* diamond cubic Si (space group Fd-3m, No. 227), complex of C in an interstitial position and substitutional C (Cᵢ–C_Si), charge 0, D2d symmetry, local vibrational mode: the 2nd highest of 3, 2-fold degenerate: PBEsol at r²SCAN's lattice (remark: the ground state's spin is unsure) ω_harm (64-site cell, 1 k-point) 744 cm^-1
* the gas-phase dissociation TeCl(NMe2) → Te(NMe2) + Cl: PBE0-D3(BJ)//ωB97X-D3(BJ) (remark: not checked against measurements) BDE(0 K) 2.74 eV
* one Ti atom adsorbed on bare β-Mo₂N-type tetragonal W₂N(001), unreacted with the surface: RPBE (remark: the same calculation in r2SCAN+rVV10 missed its lab check; the surface is metastable, as it has a lower form) adsorption energy relative to the isolated gas-phase atom (positive = exothermic) 4.37 eV
* clean α-Al₂O₃(0001), surface O atom (bonded to 3 Al, and to P of the adsorbate; level with the adsorbate-free surface's top heavy atom; one of 3 alike) beside reacted PCl3 (split into P (on O) and 3 × Cl (on Al)), coverage 0.73 per nm²: r²SCAN+rVV10 (remark: other products may be lower) O-Al bond length (min) 1.94 Å, longest O–Al bond 2.22 Å, surface–adsorbate O–P bond length 1.68 Å